[r²SCAN] Al₈CoMg₂ [P4/mmm, no. 123], (101) slab, no spin: surface energy = 1.19 J/m2
[r²SCAN] AuLaO₃ [P2₁/c, no. 14], (111̄) slab: surface energy = 0.71 J/m2
[r²SCAN] manganese metal [Im3̄m, no. 229], (111) slab: surface energy = 1.75 J/m2
[r²SCAN] ThBa₂O₄ [Pbam, no. 55], (101) slab: surface energy = 0.78 J/m2
[r2SCAN+rVV10] Mo₄Nb₃Ti₂ [P3̄m1, no. 164], (101̄2) slab: surface energy = 2.97 J/m2
[r²SCAN] FeZrSi [Pnma, no. 62], (102) slab: surface energy = 2.42 J/m2
[PBEsol] half-Heusler BiCuMg, (110) slab: surface energy = 0.73 J/m2
[r²SCAN] Al₅P₃Se₃ [Cm, no. 8], (101) slab: surface energy = 0.78 J/m2
[r²SCAN] nickel monoxide [Fm3̄m, no. 225], (100) slab: surface energy = 1.13 J/m2
[r2SCAN+rVV10] TaMgLaSrO₆ [Pc, no. 7], (001) slab: surface energy = 1.62 J/m2
[r2SCAN+rVV10] ordered CdSe₀.₈S₀.₂ [Imm2, no. 44], (110) slab: surface energy = 0.65 J/m2
[r²SCAN] CaY2Ge4O12 [Cmme], (110) surface (remark: may be polar): surface energy = 1.42 J/m2
[r²SCAN] Ti₆BN₃ [P2₁/m, no. 11], (102̄) slab: surface energy = 2.29 J/m2
[r²SCAN] Zn₂GeS₄ [I4̄2m, no. 121], (211) slab: surface energy = 0.51 J/m2
[r²SCAN] calcium monophosphide [P6̄2m, no. 189], (101̄0) slab: surface energy = 1.06 J/m2
[r²SCAN] Ir₄YCa₂Ge₄ [I4̄2m, no. 121], (001) slab: surface energy = 1.35 J/m2
[r2SCAN+D4] AlGa₂Te₃ [C2/m, no. 12], (201̄) slab: surface energy = 0.10 J/m2
[r²SCAN] CuCa₄ [C2/m, no. 12], (101̄) slab: surface energy = 0.52 J/m2
[r²SCAN] ZnSc₃C [Pm3̄m, no. 221], (100) slab: surface energy = 1.26 J/m2
[r²SCAN] Th₆N₅ [C2/m, no. 12], (111̄) slab: surface energy = 1.37 J/m2
[r2SCAN+rVV10] Sr₂P₂Se₆ [P2₁/c, no. 14], (010) slab: surface energy = 0.47 J/m2
[r²SCAN] chalcopyrite magnesium germanium diarsenide, (116) slab: surface energy = 0.74 J/m2
[r²SCAN] Li6Sr5 [Cmmm], (001) surface: surface energy = 0.42 J/m2
[r²SCAN] GaIrSc₂ [P4/mmm, no. 123], (102) slab: surface energy = 1.37 J/m2